DFT results

Task: estimate the HSE06 hybrid DFT result for cubic Cu7Si (Fm-3m) (remark: without LO-TO splitting).
Answer: highest zone-center phonon frequency 269 cm⁻¹